* VWS3Se [P3m1]: DFT-LDA magnetic moment 0.10 μB/atom